DFT results

Crystal	Space group	Theory	Result
Co<sub>2</sub>TiZr<sub>2</sub>Sc	#72	r2SCAN	ε<sub>2</sub>^inter(3 eV) 23; ε<sub>2</sub>^inter(5 eV) 9.3
Ti<sub>4</sub>PtS<sub>8</sub>	#12	r2SCAN	ε<sub>2</sub>^inter(3 eV) 9.0; ε<sub>2</sub>^inter(5 eV) 9.0
Nb4AuAl	Cmmm	r2SCAN	ε<sub>2</sub>^inter(0.5 eV) 71; ε<sub>2</sub>^inter(0.75 eV) 56; ε<sub>2</sub>^inter(1 eV) 41; ε<sub>2</sub>^inter(1.25 eV) 32; ε<sub>2</sub>^inter(1.5 eV) 32; ε<sub>2</sub>^inter(2 eV) 21
AuZr4N3	P63/mmc	r2SCAN	ε<sub>2</sub>^inter(0.5 eV) 106; ε<sub>2</sub>^inter(0.75 eV) 65; ε<sub>2</sub>^inter(1 eV) 51; ε<sub>2</sub>^inter(1.25 eV) 37; ε<sub>2</sub>^inter(1.5 eV) 24; ε<sub>2</sub>^inter(2 eV) 14
CuNi<sub>3</sub>La<sub>2</sub>P<sub>4</sub>	#115	r2SCAN	ε<sub>2</sub>^inter(3 eV) 13; ε<sub>2</sub>^inter(5 eV) 10
Pd<sub>3</sub>B	#44	r2SCAN	ε<sub>2</sub>^inter(3 eV) 11; ε<sub>2</sub>^inter(5 eV) 5.3
Zn<sub>2</sub>CuPt<sub>3</sub>Mg<sub>3</sub>	#189	r2SCAN	ε<sub>2</sub>^inter(0.5 eV) 43; ε<sub>2</sub>^inter(0.75 eV) 48; ε<sub>2</sub>^inter(1 eV) 29; ε<sub>2</sub>^inter(1.25 eV) 24; ε<sub>2</sub>^inter(1.5 eV) 23; ε<sub>2</sub>^inter(2 eV) 13
TiRh<sub>2</sub>Ge	#139	r2SCAN	ε<sub>2</sub>^inter(0.5 eV) 38; ε<sub>2</sub>^inter(0.75 eV) 26; ε<sub>2</sub>^inter(1 eV) 18; ε<sub>2</sub>^inter(1.25 eV) 23; ε<sub>2</sub>^inter(1.5 eV) 22; ε<sub>2</sub>^inter(2 eV) 25
GaPdMgSc	#216	r2SCAN	ε<sub>2</sub>^inter(0.5 eV) 24; ε<sub>2</sub>^inter(0.75 eV) 54; ε<sub>2</sub>^inter(1 eV) 36; ε<sub>2</sub>^inter(1.25 eV) 19; ε<sub>2</sub>^inter(1.5 eV) 10; ε<sub>2</sub>^inter(2 eV) 7.2
HfCuAgZn	F-43m	r2SCAN	ε<sub>2</sub>^inter(0.5 eV) 15; ε<sub>2</sub>^inter(0.75 eV) 28; ε<sub>2</sub>^inter(1 eV) 32; ε<sub>2</sub>^inter(1.25 eV) 26; ε<sub>2</sub>^inter(1.5 eV) 22; ε<sub>2</sub>^inter(2 eV) 11
Ni<sub>2</sub>YGe	#62	r2SCAN	ε<sub>2</sub>^inter(3 eV) 11; ε<sub>2</sub>^inter(5 eV) 8.4
Al<sub>3</sub>Ni<sub>2</sub>Co	#123	r2SCAN	ε<sub>2</sub>^inter(3 eV) 11; ε<sub>2</sub>^inter(5 eV) 9.3